Q: What does GGA-PBEsol give for the band of the Ge-O stretch of OH bonded to Ge (2 modes per cell) at the reacting site after the step O-H* + HfCl4 → O-HfCl3* + HCl on germanium (100)-(2×1) surface with one OH group and one hydrogen atom per dimer and the groups lined up on one side of the row (1.3 nm² cell) (remark: not checked against measurements; the product may have lower forms; rough, from few k-points)?
A: The per-cell infrared absorption intensity summed over x and y in the surface plane is 72 km/mol.

Q: What does r²SCAN give for a Zn atom (bonded to 4 O; 3.96 Å from the defect) at interstitial H (charge -1; as H on metal; nearest metals Zn at 1.6 Å, Zn at 1.8 Å, Ga at 2.5 Å, Zn at 3.1 Å and Zn at 3.3 Å) in amorphous In-Ga-Zn oxide (In:Ga:Zn = 1:3:6) (remark: such values missed their lab check; a learned potential made the glass; usually not the lowest form at this charge; the sign means little, as η is near 1)?
A: The nuclear quadrupole coupling constant C_Q of ⁶⁷Zn is -12.5 MHz and the asymmetry η$_{Q}$ of the quadrupole coupling tensor is 0.96.

Q: What does HSE06 (relaxed in HSE06) give for one F atom replacing one O atom in amorphous In-Zn oxide (In:Zn atomic ratio 5:1) (at an O site originally bonded to Zn at 1.93 Å, In at 2.10 Å, In at 2.14 Å) (remark: a learned potential made the glass; not checked against measurements; one site in one model)?
A: The Fermi level, counted upwards from the conduction band minimum, at which the ion takes two electrons and parts into a neutral O vacancy and a distant ion (charge +1) is 1.43 eV.

Task: estimate the r2SCAN on HSE06 geometries result for the Mn$_{\mathrm{Hf}}$ defect in hafnon (hafnium(IV) silicate) (charge -2, spin 5/2, about D2d symmetry, nucleus: Mn with 8 O at 2.17 to 2.42 Å, part of the defect and with the most spin) (remark: transition-metal guests' couplings missed their lab check; the orbital term is left out, and may be large).
Answer: ⁵⁵Mn isotropic hyperfine coupling constant -150 MHz and ⁵⁵Mn anisotropic hyperfine coupling b (A∥ = a + 2b) -1.35 MHz

Q: What does RPBE on rescaled r2SCAN geometries give for Cl bound to the Hf vacancy in HfC (hafnium(IV) carbide) (space group Fm$\bar{3}$m) (Cl next to 5 Hf and 5 C, host C displaced off the lattice sites, including the vacancy's formation, Cl taken from HCl with release of H2, removed Hf referred to the pure element) (remark: not checked against measurements)?
A: The solution energy without ZPE correction is 7.81 eV and the dissolution energy with r2SCAN zero-point correction is 7.82 eV.

Task: estimate the HSE result for the Mn$_{\mathrm{Mg}}$ defect in magnesium aluminium oxide spinel.
Answer: d$_{min}$(Mn–O), q = 0 1.99 Å and Mn displacement from the ideal lattice site, charge state 0 0.00 Å

Task: estimate the result of a collision-limit estimate on r2SCAN-D4//PBE0-D3(BJ) for the gas-phase reaction GaMe2(CF3) → GaMe(CF3) + Me (remark: not checked against measurements).
Answer: log10 of an upper bound on the high-pressure rate constant in s⁻¹ at 200 °C -14.6, log10 of an upper bound on the high-pressure rate constant in s⁻¹ at 300 °C -8.9 and log10 of an upper bound on the high-pressure rate constant in s⁻¹ at 400 °C -4.9

Q: What does harmonic transition-state theory on optB88-vdW//rev-vdW-DF2 give for the reaction Ru(C6H6)(chd)* → Ru(cyclo[CH2CHCHCHCHCH])(C6H6)* + H* on Ru(10-15) (chd: 1,3-cyclohexadiene) (remark: the same calculation in rev-vdW-DF2 missed its lab check on barriers; an adsorbate's ring lies on the surface, and has nearly left its metal; DFT didn't follow the whole path)?
A: The lg(k$_{fwd}$/s⁻¹) at 200 °C is 8.4, the lg(k$_{fwd}$/s⁻¹) at 300 °C is 9.1, the lg(k$_{fwd}$/s⁻¹) at 400 °C is 9.6 and the log10 of the reverse rate constant in s⁻¹ at 300 °C, per site at unit coverages is -10.0.

Q: What does rev-vdW-DF2 give for the transition state for O diffusion into Si-terminated IrSi(011) (axes b < a < c, the most weakly bound atom of an adsorbed layer of 10.2 O atoms/nm² (8 per cell), with the others left on the surface, between its most stable site on the surface and that up to 2.15 Å deep) (remark: the layer reconstructs the surface, and other reconstructions may be lower; a whole plane shifted sideways, so it may depend on the slab's size; the highest saddle may be that of a move along the surface; the saddle leads to a state with a displaced host atom)?
A: The lower of the two O vibrational frequencies perpendicular to the path (host atoms fixed) is 397 cm⁻¹ and the O vib. freq. (fixed host, higher of 2 modes ⊥ to path) is 662 cm⁻¹.

Task: estimate the rev-vdW-DF2 result for atomic H adsorbed on Ir(111) precovered with 2.9 I per nm² (1.03 nm² cell) (remark: this method missed its lab check on clean surfaces).
Answer: formation energy E$_{f}$ with respect to gaseous H$_{2}$ -0.46 eV and adsorption energy relative to that on the clean surface (positive = destabilized) 0.04 eV

Q: What does DFT-LDA give for rock salt-type GaN:Be,Ti (16.7% Be, 16.7% Ti, relative to all cations) (stress-free, one quasi-random Ga32Be8Ti8N48 cell) (remark: the same calculation in r2SCAN+rVV10 missed its lab check)?
A: The energy relative to the wurtzite phase is 585.8 meV per formula unit.

Task: estimate the r²SCAN result for Zn at the Σ3 (111)[1-10] symmetric tilt grain boundary in fcc Rh (most stable site, one solute atom per 0.75 nm²).
Answer: r$_{min}$(Zn–Rh) measured from the solute 2.69 Å, Q$_{Bader}$(Zn solute) 0.51 e and Voronoi cell volume of the Zn solute 13.7 Å³

Task: estimate the r2SCAN+rVV10 result for β-Si$_{3}$N$_{4}$(10$\bar{1}$0) carrying NH$_{2}$ at 4.5 per nm² and NH at 4.5 per nm², with 3.0 NH$_{2}$ per nm² converted to Cl (1.32 nm² cell).
Answer: highest occupied energy level in the top half of the slab with respect to vacuum -5.67 eV and CBM of the slab's upper half vs. vacuum -1.15 eV

Task: estimate the r²SCAN result for an O atom (bonded to 1 In, 1 Ga and 1 Zn; 3.12 Å from the defect) at an O vacancy (charge +2; the missing O was bonded to 2 Ga and 2 Zn; nearest metals Ga at 2.1 Å, Zn at 2.2 Å, Zn at 2.3 Å, Ga at 2.4 Å and In at 3.4 Å) in InGaZnO$_{4}$ (amorphous, quench rate = 3 K/ps) (remark: not checked against measurements; a learned potential made the glass; without the cell's charged background, about 0.2 eV higher per unit of positive charge; with the core hole its sign may differ).
Answer: initial-state ΔBE(O 1s) vs. the O mean in the defect-free film 0.05 eV and initial-state contribution to the O 1s binding energy shift, referenced to the same atom with no defect present 0.31 eV

Q: What does DFT-LDA give for a (001)-oriented BaTiO$_{3}$/BaZrO$_{3}$ perovskite superlattice (2 and 2 cation planes in turn, stress-free, space group Pnc2, pseudocubic axes a ≤ b) (remark: not checked against measurements)?
A: The avg. Ti polar shift ∥ a is 0.150 Å, the mean polar displacement Δ_Ti along b is 0.150 Å and the mean Ti polar displacement along the c axis is 0.000 Å.

Q: What does PBE0-D3(BJ)//ωB97X-D3(BJ) give for gaseous YCl2(OtBu) (name: (tert-butoxo)dichloroyttrium) (remark: not checked against measurements)?
A: The vertical ionisation energy (VIE) is 9.77 eV, the adiabatic ionisation potential (AIP) is 9.11 eV, the vertical electron affinity (VEA) is 1.00 eV, the adiabatic electron affinity E$_{ea}$ is 1.12 eV and the negative-ion vertical detachment energy is 1.34 eV.

Q: What does GGA-PBEsol give for the band of the antisymmetric C-H stretch of CH3 bonded to Si (6 modes per cell) at the reacting site before the step O-SiMe3* + BCl3 → O-BCl2* + SiMe3Cl (earlier: SiMe3(NMe2) binds at O-H and loses NMe2 as HNMe2) on (101) surface of α-cristobalite SiO$_{2}$ with 4.9 Q³ silanols/nm² (1.6 nm² cell) (remark: not checked against measurements; rough, from few k-points)?
A: The per-cell infrared absorption intensity summed over x and y in the surface plane is 15 km/mol.

Task: estimate the binary-encounter-Bethe (BEB) theory on G0W0 levels//ωB97X-D3(BJ) result for gaseous AlOF (name: fluorooxoaluminium) (remark: not checked against measurements).
Answer: total electron impact ionisation cross-section at 100 eV 5.80 Å², total electron impact ionisation cross-section at 200 eV 4.87 Å², total electron impact ionisation cross-section at 500 eV 3.01 Å² and total electron impact ionisation cross-section at 1000 eV 1.86 Å²

Q: What does PBEsol on r2SCAN+rVV10 geometries give for a shorted capacitor of polar (Pca21) HfO2 (001) between Mo(110) electrodes (8 cation planes thick, bcc Mo strained to fit the film, abrupt single-domain model, polarization counted from cubic fluorite, with 1/2 H added for each outermost cation at its top interface, polarized away from the top interface) (remark: not checked against measurements; includes any change in the interface's reconstruction)?
A: The H incorporation energy at the interface vs. the stoichiometric interface and H$_{2}$ at 0 K (uncorrected) is -0.48 eV per H added.

Task: estimate the ωB97X-D3(BJ) result for gaseous ScCl2(NEt2)⁺ (doublet, cation of: dichloro(diethylamido)scandium).
Answer: ZPE 3.811 eV

Task: estimate the r2SCAN+rVV10 result for potassium-substituted perovskite SrZrO$_{3}$ with 1 O vacancy, 2 K for Sr per 8 formula units (lowest arrangement found, stress-free, space group Pm) (remark: not checked against measurements).
Answer: O character of the VBM 0.98, Zr weight at the conduction band minimum (CBM) 0.50, O weight at the conduction band minimum (CBM) 0.30 and Sr weight at the conduction band minimum (CBM) 0.17

Q: What does r²SCAN give for a Zn atom (bonded to 4 O; 3.54 Å from the defect) at two interstitial H from a split H2 (charge 0; as one H on metal and a hydroxyl; the metals nearest to either H are Zn at 1.8 Å, In at 2.0 Å, Zn at 2.5 Å, In at 2.6 Å and In at 2.6 Å) in amorphous InZnO_x (In/Zn = 2/1) (remark: not checked against measurements; a learned potential made the glass; with the core hole its sign may differ)?
A: The initial-state ΔBE(Zn 1s) vs. the Zn mean in the defect-free film is 0.35 eV and the initial-state contribution to the Zn 1s binding energy shift, referenced to the same atom with no defect present is 0.01 eV.

Q: What does r2SCAN ΔSCF on HSE06 geometries give for a Si atom (bonded to 1 H at 1.48 Å, 1 N at 1.80 Å and 2 Si at 2.41 to 2.47 Å; bonded to the added H; 0.5 Å into the Si from the interface) at interstitial H (charge -1; 1.0 Å into the Si from the interface) in a stack of Si$_{3}$N$_{4}$ on (001)-oriented Si (remark: atoms' shifts narrowly missed their lab check; one small model of the interface; the frozen core made Si's shifts 12% too large in test molecules)?
A: The Si 2p CLS vs. the same atom with the defect absent is -0.21 eV.

Task: estimate the PBE0-D3(BJ)/SMD//B3LYP-D4 with 12 explicit outer waters result for the dissociation of aqueous [Hf(C$_{2}$O$_{4}$)$_{2}$(H$_{2}$O)$_{4}$] into [Hf(C$_{2}$O$_{4}$)$_{2}$(OH)(H$_{2}$O)$_{2}$]⁻, H⁺ and H$_{2}$O (ligand, in any protonation state: oxalate) (remark: the same calculation in ωB97M-V/SMD missed its lab check; the method's mean absolute error on like measurements is 2.2 log units).
Answer: acidity constant pK_a at 25 °C 2.4